## Al2SeS (space group R3m), Pb substituting for Al (next to 1 Al and 3 Se), 1 in 14
r2SCAN results
remark: doubtful: it includes the strain energy of another functional's geometry
substitution energy E_sub: 2.51 eV

## InLiO (space group P4/mmm, No. 123), point defect Zn(In), biaxially strained by -1.5% in the ordered crystal's own (001) plane, 1 out of 8
rev-vdW-DF2 results
remark: doubtful: it includes the strain energy of another functional's geometry
substitution energy E_sub: -0.27 eV